Computed values

Compound  Symmetry  Method  Remark  ⟨d_NN⟩ (Sc site, 16-fold coordination) [Å]
Al1 Sc2 Zn3  Cm  r2SCAN meta-GGA  -  3.156
Cr1 Fe1 Mn2 Sc2  C2/m  r2SCAN meta-GGA  doubtful  3.061